DFT results

[PBEsol] InMoO4 (010) surface (space group Cmmm, no. 65), 10.2 Å thin film (remark: doubtful: the cell isn't fully relaxed): surface energy γ = 0.58 J/m²